Computed values

DFT-PBEsol gives ScPdAgZn (#44) a volume of 16 Å³/atom. MACE-MPA-0 (machine-learned potential) gives K2CuIrH6 (#164) a volume of 14 Å³/atom.